{"formula": "surface-fluorinated (-111)-oriented monoclinic HfO2 (fluorine areal density 18.3 nm⁻²)", "case": "surface Hf atom (bonded to 3 F and 4 O; 2.7 Å below the surface's top heavy atom; one of 3 alike)", "xc": "r²SCAN ΔSCF on r²SCAN+rVV10 geometries", "remark": "its lab check passed, but had no case like this; the surface is metastable, as it has a lower form; less sure for a transition metal in a compound", "EB(Hf 4f7/2) − EB(substrate Hf 4f7/2) [eV]": 0.79, "Hf 4f7/2 initial-state shift vs. the substrate line [eV]": 0.58, "final-state component of the Hf 4f7/2 CLS (referenced to the substrate line) [eV]": 0.21}